DFT results

1. WTiO₄ [Pmmm, #47]: r2SCAN meta-GGA formation energy -2.62 eV/atom
2. Pb₂STe [R-3m, #166], (11-20) surface plane, 4.4 Å thin film: PET-OMat-S (machine-learned potential) surface energy 0.16 J/m2
3. SnSi2 [P3m1]: MACE-MPA-0 (machine-learned potential) formation energy 0.14 eV/atom
4. orthorhombic FeSe₂, (010) surface plane, 17.4 Å thin film: r2SCAN+rVV10 (remark: doubtful: it includes the strain energy of another functional's geometry) surface energy 1.35 J/m2
5. HfTiSi2 [P21/m], (110) surface, 12.0 Å film: r2SCAN meta-GGA work function 3.34 eV
6. L12 Ni₃Fe, (111) surface plane, 4.0 Å thin film: PET-OMat-S (machine-learned potential) surface energy 2.05 J/m2
7. Ti₃Co₂NiSi₃ [Amm2, #38], (110) surface plane, 3.5 Å thin film: GGA-PBE surface energy 2.33 J/m2
8. GaAl₂B₃As₆ [Cm, #8]: r2SCAN meta-GGA (remark: doubtful: it includes the strain energy of another functional's geometry) energy of mixing from GaAl5As6 and GaB5As6 in the Cm structure 111.9 meV/atom
9. WMoTe₄ [P-3m1, #164], vanadium replacing Mo, 1-in-6 replacement: rev-vdW-DF2 lattice constant a 3.541 Å, lattice constant c 27.99 Å, mean distance from the doped site to its 6 nearest neighbours 2.694 Å, change in volume per atom -0.348 %
10. WIr₃O₈ [Immm, #71], Ta replacing Ir (Ta_Ir) (site 1 of 2), 1-in-6 replacement: DFT-LDA density of states within about 0.4 eV of the Fermi level 0.397 states/eV per atom
11. zinc-blende AlAs [F-43m], (110) surface, 6.1 Å film: GGA-PBE mean distance to the nearest neighbour 2.466 Å, distance between the film's outermost nuclei 4.502 Å, shortest distance between two atoms 2.451 Å
12. Si₇C [Amm2, #38], neutral O interstitial defect (Oᵢ), 32-site supercell, μ_Si at the Si-rich limit: PW91 (remark: doubtful: it includes the strain energy of another functional's geometry) formation energy -2.78 eV
13. Cs₄Pb₄BrCl₁₁ [Pm, #6]: PET-OMAD-S+D3(BJ) (machine-learned potential) shear modulus (Hill average) 9.33 GPa, Young's modulus (Hill average) 24.31 GPa, highest zone-centre vibration of the computed cell 223.4 cm⁻¹, energy of mixing from CsPbBr3 and CsPbCl3 in the Pnma structure 0.784 meV/atom, Poisson's ratio (Hill average) 0.303, longitudinal speed of sound in a polycrystal 2.589 km/s
14. LaYAl2O6 [R32], neutral O vacancy (5-fold site), 40-atom cell: GGA-PBE largest shift of a host atom 0.258 Å
15. CuIn2PS2 [I-4m2], (100) surface, 8.0 Å film: PET-OMat-S (machine-learned potential) surface energy 0.46 J/m2
16. Ga₃Al₅P₈ [P3m1, #156], O replacing P (O_P) (next to 2 Al and 2 Ga), 1-in-16 replacement: GGA-PBEsol lattice constant a 7.684 Å, lattice constant c 6.266 Å, mean distance from the doped site to its 4 nearest neighbours 2.260 Å, change in volume per atom -1.663 %
17. BiSb₃SeTe₅, neutral Te vacancy (V_Te) (site 2 of 5) in a sheet, supercell of 20 atoms: GGA-PBE (remark: doubtful) electron affinity 4.33 eV
18. Ta₃HfNbC₅ [Cm, #8]: MACE-MPA-0 (machine-learned potential) volume 12.0 Å³/atom
19. MoW₂O₉ [P-3m1, #164]: GGA-PBE highest zone-centre vibration of the computed cell 1016 cm⁻¹
20. SnSi [F-43m, #216]: DFT-LDA bulk modulus 65 GPa
21. PbS [P6₃mc, #186], neutral F interstitial defect (Fᵢ), 36-site supercell, μ_Pb at the Pb-rich limit: DFT-LDA (remark: doubtful: it includes the strain energy of another functional's geometry) formation energy -2.50 eV
22. GaAlAs2 [P3m1], neutral As vacancy (site 5 of 6), 36-atom cell, from the pure elements: r2SCAN meta-GGA (remark: doubtful) formation energy 3.75 eV
23. MgGeTi₂O₆ [R3, #146]: GGA-PBE volume 11.3 Å³/atom
24. Ga4Te3Se [P3m1], neutral Ga-on-Te antisite (site 1 of 3), under +2.25% of biaxial strain in the (0001) plane, 32-atom cell: PBE+D4 (remark: doubtful: the moment doesn't fit the electron count, so bands are partly filled on this k-mesh) net spin moment of the cell 0.772 μB, largest spin moment on one atom 0.279 μB
25. Zr₂NbMoN₄ [Pmm2, #25]: GGA-PBEsol density of states within about 0.4 eV of the Fermi level 0.382 states/eV per atom
26. HfTaCrN₃ [Imm2, #44], (010) surface plane, 8.7 Å thin film: AM05 work function 2.77 eV
27. HfPdSi [Pnma, #62], (001) surface plane, 15.0 Å thin film: GGA-PBE work function 3.80 eV
28. chalcopyrite ZnSnAs₂ [I-42d, #122], (110) surface plane, 10.3 Å thin film: WC electron affinity 4.57 eV
29. ZrSiO₄, (001) film, ca. 8 Å thick: GGA-PBE ionization energy 7.38 eV
30. cubic ScN, (001) surface plane, 4.5 Å thin film: GGA-PBEsol ionization energy 3.44 eV
31. Mg₂ZnCuO₄ [Pm, #6]: r2SCAN meta-GGA (remark: doubtful: the cell and its end members may not have kept one structure) energy of mixing from MgZnO2 and MgCuO2 in the Pmn21 structure 79.68 meV/atom
32. CaCl₂ [Fm-3m, #225], neutral O interstitial defect (Oᵢ), supercell of 24 atoms: PBE0@PBE calculated widest gap near the Fermi level 6.644 eV, calculated gap between filled and empty levels 6.644 eV; vs observed: undoped CaCl2 (Pnnm): band gap = 10.5 eV (single crystal, XPS and quantum yield)